Simulation summary

Calculations on KGaSe2 (I-42d) with RPBE yield a cell volume per atom of 32 A^3/atom.